We ran PET-OMat-S (machine-learned potential) on a neutral Y vacancy (6-fold site) in YO (R-3m) (28-atom cell, Y-rich) and found that its E_form is 4.95 eV.
When a substitutional Hf impurity at the Sr site in tetragonal SrRuO₃ (I4/mcm) (substitution level 1/8) is calculated with DFT (PBEsol), the D(E) averaged from about 0.4 eV below to about 0.4 eV above EF is 0.577 states/eV per atom, the spin polarisation of the electronic states near the Fermi level is -26.61 %, the net spin magnetization integrated over the cell is 11.66 μ_B and the maximum spin magnetic moment on a single atom is 0.874 μ_B.